Relaxed structures from a DFT study of the gas-phase ligand exchange Ni(acac)2 + SiCl4 → Ni(acac)Cl + SiCl3OC(CH3)(CHC(CH3)(O)); acac: acetylacetonate

They can include metastable forms and fragments. Learned potentials proposed many of the starting structures.

The products' complex (10 C, 4 Cl, 14 H, 1 Ni, 4 O and 1 Si atoms, triplet), relaxed in ωB97X-D3(BJ):
34
pbc="F F F"
Ni -1.516 1.019 0.067
C 0.698 -1.303 -2.148
H -0.274 -0.8 -2.273
H 1.034 -1.719 -3.106
H 0.554 -2.094 -1.399
C 1.653 -0.291 -1.625
O 1.448 0.055 -0.377
C 2.696 0.233 -2.37
H 2.824 -0.068 -3.408
C 3.65 1.053 -1.75
C 4.874 1.535 -2.461
H 4.975 1.092 -3.46
H 5.761 1.309 -1.851
H 4.807 2.632 -2.549
O 3.546 1.416 -0.526
C -2.052 -3.045 1.016
H -2.337 -3.431 0.025
H -0.982 -3.263 1.162
H -2.635 -3.558 1.791
C -2.247 -1.547 1.035
O -1.632 -0.915 0.118
C -3.069 -0.972 2.021
H -3.535 -1.642 2.743
C -3.388 0.398 2.105
C -4.367 0.871 3.151
H -5.206 1.377 2.651
H -4.75 0.051 3.773
H -3.869 1.617 3.79
O -2.921 1.308 1.35
Cl 3.212 0.921 2.142
Si 2.064 1.372 0.509
Cl -0.916 1.808 -1.896
Cl 1.714 3.334 0.047
Cl 0.19 1.243 1.704

An intermediate (10 C, 4 Cl, 14 H, 1 Ni, 4 O and 1 Si atoms, triplet), relaxed in ωB97X-D3(BJ):
34
pbc="F F F"
Ni 0.11 -0.492 1.281
C 0.669 -1.62 -2.174
H -0.344 -1.583 -1.745
H 0.62 -1.635 -3.269
H 1.157 -2.538 -1.809
C 1.439 -0.444 -1.67
O 1.551 -0.37 -0.378
C 1.986 0.507 -2.518
H 1.868 0.389 -3.594
C 2.604 1.664 -2.019
C 3.064 2.762 -2.926
H 2.782 2.585 -3.971
H 4.16 2.837 -2.844
H 2.645 3.716 -2.574
O 2.811 1.873 -0.776
C -2.768 -0.801 4.336
H -2.354 -1.67 4.869
H -2.448 0.099 4.884
H -3.864 -0.856 4.332
C -2.182 -0.752 2.948
O -0.914 -0.751 2.896
C -3.043 -0.722 1.829
H -4.117 -0.721 2.017
C -2.617 -0.752 0.496
C -3.636 -0.805 -0.616
H -3.464 -1.712 -1.217
H -4.668 -0.807 -0.243
H -3.487 0.062 -1.278
O -1.397 -0.752 0.108
Cl 4.367 -0.421 -0.143
Si 2.728 0.712 0.576
Cl 0.704 1.747 1.148
Cl 3.79 1.993 1.832
Cl 2.25 -0.741 2.213

The reactants' complex (10 C, 4 Cl, 14 H, 1 Ni, 4 O and 1 Si atoms, triplet), relaxed in ωB97X-D3(BJ):
34
pbc="F F F"
Ni 0.05 0.654 -0.251
C -3.287 2.995 0.837
H -4.16 2.798 1.473
H -2.726 3.853 1.237
H -3.623 3.267 -0.175
C -2.36 1.806 0.736
O -1.32 1.992 0.028
C -2.69 0.615 1.409
H -3.614 0.606 1.986
C -1.929 -0.572 1.386
C -2.413 -1.773 2.165
H -1.646 -2.041 2.909
H -2.514 -2.627 1.478
H -3.369 -1.593 2.673
O -0.836 -0.743 0.764
C -0.004 -0.831 -4.205
H -0.257 0.096 -4.741
H 0.72 -1.41 -4.794
H -0.935 -1.409 -4.096
C 0.511 -0.476 -2.83
O -0.28 0.213 -2.118
C 1.8 -0.91 -2.445
H 2.366 -1.503 -3.163
C 2.424 -0.591 -1.231
C 3.837 -1.058 -0.975
H 3.86 -1.628 -0.034
H 4.23 -1.677 -1.792
H 4.484 -0.178 -0.838
O 1.899 0.092 -0.289
Cl 1.907 -1.525 2.539
Si 2.36 0.389 2.947
Cl 4.127 0.92 2.14
Cl 2.49 0.606 4.956
Cl 0.894 1.641 2.313
